compound  space group  system  functional  BEEF-vdW ensemble spread in ΔE_ads(CO) [eV]
Zr4BN2 (001)  No. 12  slab: large  the study of adsorption in BEEF-vdW (on RPBE's structures)  0.29
TaV2  P63/mmc  (10-10) surface, slab: large  the study of adsorption in BEEF-vdW (on RPBE's structures)  0.19
Ti2Ta3Mo4 (001)  No. 139  slab: large  the study of adsorption in BEEF-vdW (on RPBE's structures)  0.20
NbPd2 (110)  No. 71  slab: large  the study of adsorption in BEEF-vdW (on RPBE's structures)  0.17
W (tungsten)  No. 223  (100) slab  the study of adsorption in BEEF-vdW (on RPBE's structures)  0.19
TaIrSi (210)  No. 62  -  the study of adsorption in BEEF-vdW (on RPBE's structures)  0.18
NbPt2 (110)  No. 71  -  the study of adsorption in BEEF-vdW (on RPBE's structures)  0.14
Ta3AlC2 MAX phase (10-10)  -  -  the study of adsorption in BEEF-vdW (on RPBE's structures)  0.11